Simulation summary

Compound & Symmetry & Functional & Bulk modulus K [GPa] \\
\hline
Ta2Nb2VN5 & P-6m2 & GGA-PBEsol & 346 \\
calcium nitride (Ca3N2) & P6_3/mmc, hexagonal & PET-OMAD-S (machine-learned potential) & 70 \\
BiCu2LaO2S2 & P4mm, tetragonal & HSE & 85 \\
AgPtTi & I4mm, tetragonal & HSE12s & 160 \\